Simulation summary

compound & symmetry & system & theory & remark & m_e* [m₀] \\
\hline
SnZnTe2 & P63mc & - & r2SCAN+rVV10 & - & 0.29 \\
CSe2 & P42/mnm & at 1 GPa & r2SCAN+D4 & doubtful & 0.82 \\
monoclinic cobalt aluminum chloride CoAlCl6 & C2/m, no. 12 & - & r2SCAN+rVV10 & doubtful & 5.73 \\
rhombohedral LaBa2SbO6 & R-3, no. 148 & (0001)-plane biaxial strain: -1.5% & rSCAN & - & 0.66 \\